Calculated properties

Mg4SiS6 (Cc)
functional: r²SCAN + spin-orbit coupling
r²SCAN bandgap including SOC: 3.32 eV

Hf3Co4Zn intermetallic (R-3m)
functional: r2SCAN
E_form: -0.33 eV per atom

Ti2Pt2Ag (P4/mbm)
functional: r2SCAN
ε′(633 nm): 1.8
ε″(633 nm): 22

sodium thallium titanium oxide NaTlTiO3 (C2/c)
functional: r2SCAN
Bader partial charge averaged over Na sites: 0.87 e
Bader partial charge averaged over Tl sites: 0.72 e
Bader partial charge averaged over Ti sites: 2.23 e
Bader partial charge averaged over O sites: -1.27 e

francium sodium mercury selenide FrNaHgSe2 (Cmme)
functional: r²SCAN + spin-orbit coupling
r²SCAN bandgap including SOC: 2.23 eV

Li2CuO2 (Immm)
functional: r2SCAN
band-gap shift per unit pressure: 5.2 meV/GPa
computed band gap volume deformation potential: -0.49 eV
computed change in the smallest direct energy gap per unit volumetric strain: -0.29 eV
volume scaling exponent of the magnetic moment: 0.09
bulk modulus under hydrostatic loading: 95.2 GPa

La2Rh2Zn3 intermetallic (C2/m)
functional: r2SCAN
elastic constant C44: 56.1 GPa
elastic constant C55: 42.7 GPa
elastic constant C66: 16.8 GPa
elastic constant C15: -1.7 GPa
elastic constant C25: 1.8 GPa
elastic constant C35: 14.7 GPa

K2ZnPb intermetallic (Cmcm)
functional: r2SCAN
conduction-band effective mass: 0.65 m_e